DFT results

1. trigonal Hf2Tl2N in P-3m1: r2SCAN calculated band gap 0.0 eV
2. triclinic La3Bi5Sc7IrO24 in P1: HSE06 calculated band gap 3.3 eV
3. monoclinic Ti3SnO8 in C2/m: HSE06 energy of formation -2.7 eV per atom
4. monoclinic PtRuP8F24(001) in C2: r²SCAN+rVV10 (remark: perhaps lowered by a distortion) surface energy 0.1 J/m²